First-principles data

* gas-phase reaction SiF3(NiPr2) → SiF3 + NiPr2: ωB97M-V//PBE0-D3(BJ) (remark: not checked against measurements) bond dissociation enthalpy at 298 K 445.3 kJ/mol, Gibbs energy of reaction at 298 K and 1 bar 388 kJ/mol, Gibbs energy of reaction at 500 K and 1 bar 348 kJ/mol, Gibbs energy of reaction at 700 K and 1 bar 309 kJ/mol
* N_O in low-density a-InGaZnO4 (4.75 g/cm³), on the oxygen site formerly bound to gallium at 1.88 Å, zinc at 2.01 Å and indium at 2.26 and 2.45 Å: DD-PBE0 (remark: a learned potential made the glass; not checked against measurements, and a related check on crystals missed; one site in one model) transition level below conduction band (+1/-1) 1.33 eV, transition level above valence band (+1/-1) 2.76 eV
* 2D NbOBr2 (monolayer, NbOI2 prototype), ε_biaxial = +4%, homogeneous +P to −P switching, clamped cell: LDA (remark: not checked against measurements) switching barrier 81.47 meV per 8-atom cell
* reaction NH* + O* → OH* + N* on Ir(111): harmonic transition-state theory on RPBE//rev-vdW-DF2 log10 of the forward rate constant in s⁻¹ (200 °C, per site at unit coverages) -2.0, log10 of the forward rate constant in s⁻¹ (300 °C, per site at unit coverages) 0.7, log10 of the forward rate constant in s⁻¹ (400 °C, per site at unit coverages) 2.6, log10 of the backward rate constant in s⁻¹ (300 °C, per site at unit coverages) 3.9
* amorphous Si3N4 slab terminated by F (4.3 per nm²) and NH (4.3 per nm²), butanethiol adsorbed, lateral cell area: 1.16 nm²: transition-state theory on ωB97M-V//r²SCAN+rVV10 (remark: not checked against measurements; one patch of a glass that a learned potential made; the slab has a lower form) Arrhenius activation energy of molecular desorption (250 °C) 0.66 eV, log10 of the rate constant of molecular desorption in s⁻¹ (150 °C) 8.9, log10 of the rate constant of molecular desorption in s⁻¹ (250 °C) 10.4, log10 of the rate constant of molecular desorption in s⁻¹ (350 °C) 11.4, log10 of the rate constant of molecular desorption in s⁻¹ (450 °C) 12.1
* amorphous InGaZnO_x (In/Ga/Zn molar ratio 5/1/6), O atom (bonded to 1 In and 3 Zn; 3.04 Å from the defect) at an O vacancy holding one H (charge +1; as H on metal; the missing O was bonded to 1 In, 1 Ga and 1 Zn; nearest metals Ga at 1.8 Å, Zn at 2.0 Å, In at 2.5 Å, Zn at 3.3 Å and In at 3.8 Å): HSE06 on r²SCAN geometries (remark: such values missed their lab check; a learned potential made the glass) quadrupole coupling C_Q of ¹⁷O 1.47 MHz
* free-standing Hf0.5Zr0.5O2 slab (parent phase: polar orthorhombic Pca21, orientation: (100), cation layers: 6), P ∥ c, alternating Hf/Zr planes, 1 HCl(ads)/26 Å² on each face: HSE06 on r²SCAN+rVV10 geometries (remark: this method missed its lab check; sensitive to the arrangement of H; the k-mesh can miss a band edge) ionisation energy (from the bulk band edge, polarization's positive face) 9.09 eV, ionisation energy (from the bulk band edge, polarization's negative face) 9.32 eV
* single Ni adatom on a free-standing pristine 1H-MoS2 monolayer, at the highest point of the minimum-energy path through the sheet: r²SCAN+rVV10 distance from the sheet's mid-plane 0.00 Å, Bader charge of Ni 0.22 e, Hirshfeld moment of Ni 0.00 μB, net spin moment 0 μB, shortest Ni-Mo distance 2.19 Å, shortest Ni-S distance 2.40 Å
* decomposition of adsorbed Mo(NH2)F3 to adsorbed MoF3 and NH2 over the Mo/N-terminated (001) surface of β-Mo2N: harmonic transition-state theory on RPBE//rev-vdW-DF2 log10 of the forward rate constant in s⁻¹ (200 °C) 2.7, log10 of the forward rate constant in s⁻¹ (300 °C) 4.6, log10 of the forward rate constant in s⁻¹ (400 °C) 5.9, log10 of the backward rate constant in s⁻¹ (300 °C, per site at unit coverages) 9.7
* amorphous HfF4, reaction Hf* + 4 F* + SiI4(g) → Hf vacancy + HfF3I(g) + SiFI3(g) at a top Hf atom (originally bonded to 6 F), 1.39 nm² cell: r²SCAN+rVV10 (remark: this method missed its lab check on which materials etch; one site of one small amorphous model) overall reaction energy per atom removed 2.74 eV
* reaction Ru(CH2CHCHCH2)(PhEt)(g) + 16 O2(g) → Ru(s) + 12 CO2(g) + 8 H2O(g), PhEt: ethylbenzene: ωB97M(2) with measured sublimation enthalpies (remark: the same calculation in ωB97M-V missed its lab check) reaction enthalpy at 298 K -69.38 eV
* theta-Al2O3, vacancy on the O sublattice (VO), lowest formation energy configuration for each q: r²SCAN (remark: its two charges lie on unlike sites or axes; not checked against measurements) transition level above valence band (+2/0) 2.44 eV, pressure coefficient of the transition level's height above the valence band (+2/0) -11 meV/GPa, pressure coefficient of the transition level's depth below the conduction band (+2/0) 56 meV/GPa
* thermal ALD of Mo3Si on Si-terminated Mo3Si(110) from MoF6, then SiCl4, then H2, doses: 10 Pa for 2 s then 100 Pa for 10 s then 100 Pa for 10 s, with 5 s purges: a mean-field microkinetic model on optB88-vdW//rev-vdW-DF2 (worse than guessing on published processes) (remark: this model missed its lab check; saturation is unsure, as dense layers rebuild the surface; self-limited growth, off the film's composition) net Mo growth per cycle (400 °C) 1.3 atoms/nm², net Si growth per cycle (400 °C) 0.00 atoms/nm²
* gaseous IrCp(CO)2, 10 Pa in N2 diluent (100 Pa): unimolecular rate theory on r²SCAN-D4//PBE0-D3(BJ) (remark: the same calculation in ωB97M-V missed its lab check on main-group rates; the fastest channel needs a change of spin, so may be far slower; a ground state's spin is unsure) log10 of an upper bound on the total one-step unimolecular decomposition rate in s⁻¹ (100 °C) -23.2, log10 of an upper bound on the total one-step unimolecular decomposition rate in s⁻¹ (200 °C) -14.4, log10 of an upper bound on the total one-step unimolecular decomposition rate in s⁻¹ (300 °C) -8.6, log10 of an upper bound on the total one-step unimolecular decomposition rate in s⁻¹ (400 °C) -4.6, temperature at which an upper bound on the total one-step unimolecular decomposition rate reaches 0.01 s⁻¹ 485 °C
* hydroxylated cubic bixbyite Y2O3(111) with 3.1 bridging OH groups per nm², reaction OH* + MeSO3H → O3SMe* + H2O (surface group's replacement), 1.94 nm² slab cell: rev-vdW-DF2//r²SCAN+rVV10 (remark: not checked against measurements) reaction energy (from the separated reactants to the separated products, at the best site found) -1.74 eV
* one Mn atom on free-standing monolayer 1H-TaS2 with one Ta vacancy, where it lands: rev-vdW-DF2 Bader charge of Mn 0.84 e, Hirshfeld moment of Mn 0.00 μB, net spin moment 0 μB, shortest Mn-S distance 2.35 Å, shortest Mn-Ta distance 3.25 Å